Simulation summary

At the r2SCAN+rVV10 level, one Ar atom in HfO$_2$ (amorphous) (at the TS, bottleneck of one cell, ring = 4 Hf + 4 O, d(bottleneck center–nearest atom) = 1.78 Å in the unperturbed host, guest–host d$_{min}$ = 2.40 Å for Ar···O) (remark: a learned potential made the glass; bonds of the glass change; a lower path may be missing) shows a maximum guest harmonic frequency in the frozen-host approximation of 360 cm-1 and a 2nd highest harmonic normal-mode frequency of the gas species with the glass network fixed of 290 cm-1.

At the rev-vdW-DF2 level, SiH3SiH adsorbed on Si-terminated NiSi2(111) shows a net atoms-in-molecules (AIM) charge of the adsorbate of 0.16 e, a ΔWF on adsorption, 1.15 nm² per adsorbate of -0.11 eV and a top harmonic vibrational frequency of the adsorbed species of 2159 cm-1.

According to rev-vdW-DF2, IrCl(CO) adsorbed on Al/Ir-terminated IrAl(110) has a smallest bond length between Ir of the adsorbate and Al of the surface of 2.41 Å, a d$_{min}$(Ir_ads-Ir_surf) of 2.81 Å, a smallest bond length between Cl of the adsorbate and Ir of the surface of 2.50 Å, a r(Ir–C) within the adsorbate of 1.85 Å, a r(C–O) within the adsorbate of 1.16 Å and a r(Ir–Cl) within the adsorbate of 2.36 Å.

At the r2SCAN+rVV10 level, wurtzite-structure GaN with an overall cation-site Sc fraction of 16.7% and the dopants placed only in every other basal plane (σ = 0, Ga$_{40}$Sc$_8$N$_{48}$ cell, uniform +P → layered hexagonal → −P switching) (remark: this method missed its lab check; real films switch at far lower fields) shows an ideal coercive field from the steepest point of the switching energy profile, forward of 33.5 MV/cm and a theoretical intrinsic coercivity from the steepest slope of the polarization-reversal path, backward of 33.5 MV/cm.

According to HSE06 + transition-state theory with a kT/h prefactor, regular O atom near the a-HfO$_2$/a-InGaZn$_4$O$_7$ interface (5.5 Å into the amorphous HfO2 from interface 2, total charge +1, reaction: among the atoms of O-H, a step that breaks O-H, O-Hf, Hf-H and Hf-O and forms Ga-O, O-Hf, O-Hf, Hf-O, Hf-O, Hf-O and O-H) (remark: one path at one site in one model; a more direct path may be much lower; an end point may not be fully relaxed; not checked against measurements) has a log10 of the zero-point-energy-corrected forward reaction frequency in Hz (s⁻¹) at 125 °C of 10.0, a log10 of the zero-point-energy-corrected forward reaction frequency in Hz (s⁻¹) at 400 °C of 11.4, a log10 of the backward rate constant in s⁻¹, including ZPE correction, at 125 °C of -7.1 and a log10 of the backward rate constant in s⁻¹, including ZPE correction, at 400 °C of 1.3.

According to HSE06-D3(BJ)//r2SCAN+rVV10, the reaction Mo(NMe2)4 → Mo(NMe2)3* + NMe2* (with one of the surface's OH pulled off it and onto the Mo in the product's settled form, so that the unit has no bond to the surface; Mo(NMe2)4 = tetrakis(dimethylamido)molybdenum) on a-Al$_2$O$_3$ with a surface OH coverage of 7.2 per nm² (lateral cell area: 1.11 nm²) (remark: r2SCAN+rVV10 missed its lab check on barriers; a higher saddle may lie on the way; a structure isn't fully relaxed; crowded by its periodic images; one patch of a glass that a learned potential made; other bonds change too; the slab has a lower form) has a transition-state level, with the zero of energy at the separated reactants of -0.08 eV.

At the transition-state theory on CCSD(T)//ωB97M-V level, the gas-phase reaction WF5 + NH3 → WF4(NH2) + HF (remark: not checked against measurements; the reactants first form a complex; the barrier from the reactants' complex may be much higher) shows a log10(k$_{obs}$/s⁻¹) under pseudo-first-order conditions, 100 Pa co-reactant, 200 °C of 2.8, a log10(k$_{obs}$/s⁻¹) under pseudo-first-order conditions, 100 Pa co-reactant, 300 °C of 2.7 and a log10(k$_{obs}$/s⁻¹) under pseudo-first-order conditions, 100 Pa co-reactant, 400 °C of 2.6.

According to r2SCAN meta-GGA, a-Ga-Zn-O (Ga:Zn = 2:1) containing an H_i defect (realization no. 4 of the 168-atom cell) (remark: a learned potential made the glass; the activation energy is too high, to judge by measurements) has an effective long-range hopping barrier with the deepest site as energy zero, charge +1 of 1.39 eV.